formula & case & functional & remark & thermochemical threshold energy at 0 K [eV] \\
\hline
gas-phase ion-pair formation e⁻ + Mo(NtBu)2(NH2) → Mo(NtBu)(NH2)⁻ + NtBu⁺ (rearranged) + e⁻ & - & r2SCAN-D4//ωB97X-D3(BJ) & not checked against measurements & 10.08 \\
gas-phase dissociative ionization e⁻ + ZnEt(CF3) → Zn(CF3)⁺ + C2H5 + 2 e⁻ & - & PBE0-D3(BJ)//ωB97X-D3(BJ) & not checked against measurements & 10.92 \\
electron-attachment-induced dissociation of gaseous C$_2$F$_5$CH$_2$OH into H and isomerized CF$_3$CF$_2$CHOH⁻ & parent molecule: 2,2,3,3,3-pentafluoro-1-propanol & B2GP-PLYP-D3(BJ)//ωB97X-D3(BJ) & not checked against measurements & 0.27 \\
gas-phase dissociative ionization e⁻ + InBr3(NHMe2) → InBr2(NHMe2)⁺ + Br + 2 e⁻ & - & B2GP-PLYP-D3(BJ)//ωB97X-D3(BJ) & not checked against measurements & 10.10 \\
gas-phase dissociative electron attachment e⁻ + CdMe2 → CdMe + CH3⁻ & - & PBE0-D3(BJ)//ωB97X-D3(BJ) & not checked against measurements & 2.66 \\
gas-phase ion-pair formation e⁻ + ZnMe → Zn⁺ + CH3⁻ + e⁻ & - & PBE0-D3(BJ)//ωB97X-D3(BJ) & not checked against measurements & 10.07 \\
O⁻ formation from gaseous CrO$_2$ by electron-induced ion-pair dissociation, leaving CrO⁺ & - & r2SCAN-D4//ωB97X-D3(BJ) & not checked against measurements & 12.37 \\
electron-induced loss of a singly charged chlorine cation from gas-phase Al(CF$_3$)Cl$_2$ leaving neutral Al(CF$_3$)Cl and 2 free electrons & - & CCSD(T)//ωB97X-D3(BJ) & not checked against measurements & 17.91 \\
the gas-phase dissociative ionization e⁻ + AlMe2Cl → AlMeCl⁺ + CH3 + 2 e⁻ & - & B2GP-PLYP-D3(BJ)//ωB97X-D3(BJ) & not checked against measurements & 10.37 \\
electron-capture-induced dissociation of vapor-phase Cu(C$_2$H$_4$) into C$_2$H$_4$ and Cu⁻ & - & B2GP-PLYP-D3(BJ)//ωB97X-D3(BJ) & not checked against measurements & -0.84 \\
the gas-phase dissociative electron attachment e⁻ + InI3 → InI2 + I⁻ & - & CCSD(T)//ωB97X-D3(BJ) & not checked against measurements & -0.41 \\
gas-phase dissociative ionization e⁻ + CH2SiMe3 → CH3Si(CH2)CH3 + CH3⁺ + 2 e⁻ & parent molecule: trimethylsilylmethyl radical & B2GP-PLYP-D3(BJ)//ωB97X-D3(BJ) & not checked against measurements & 12.03 \\
reaction LaCl$_2$(NCO)(g) + e⁻ → LaCl$_2$(g) + NCO⁺(g) + 2e⁻ & - & PBE0-D3(BJ)//ωB97X-D3(BJ) & not checked against measurements & 16.88 \\
the gas-phase dissociative electron attachment e⁻ + S(O)H → SH⁻ + O & - & PBE0-D3(BJ)//ωB97X-D3(BJ) & not checked against measurements & 2.05 \\
gas-phase dissociative ionization e⁻ + RhCp(C4H6) → Rh(C4H6)⁺ + Cp + 2 e⁻ & ligand: butadiene & r2SCAN-D4//ωB97X-D3(BJ) & not checked against measurements & 10.57 \\
gas-phase ion-pair formation e⁻ + Re(O)Me → ReO⁻ + CH3⁺ + e⁻ & - & CCSD(T)//ωB97X-D3(BJ) & not checked against measurements; some of this molecule's thresholds have a large triples correction & 11.47 \\